Simulation summary

| crystal | symmetry | method | remark | result |
|---|---|---|---|---|
| Se5Te | C2, monoclinic | r²SCAN+rVV10 and r²SCAN | signs depend on the cell's orientation | e34 -0.09 C m⁻²; e36 0.07 C m⁻² |
| InSbSe | Cm, monoclinic | r²SCAN+rVV10 and r²SCAN | signs depend on the cell's orientation | e31 -0.16 C m⁻²; e32 -0.43 C m⁻²; e33 -0.70 C m⁻²; e35 -0.21 C m⁻² |
| Lu15O24Y | C2, monoclinic | r2SCAN | signs depend on the cell's orientation | e14 0.00 C m⁻²; e16 0.03 C m⁻²; e21 0.02 C m⁻²; e22 0.01 C m⁻²; e23 0.01 C m⁻²; e25 0.00 C m⁻² |
| CaCrLaMoO6 | Pc, monoclinic | r²SCAN+U and HSE06 | signs depend on the cell's orientation | e11 0.17 C m⁻²; e12 -0.17 C m⁻²; e13 -0.18 C m⁻²; e15 0.01 C m⁻²; e24 -0.04 C m⁻²; e26 -0.09 C m⁻² |